DFT results

## In2SnSe (space group I-42d), at 600 K
r2SCAN+rVV10 results
median phonon mean free path for heat conduction: 40 nm
median speed of heat-carrying phonons: 1.7 km/s
median lifetime of the phonons responsible for heat conduction: 24 ps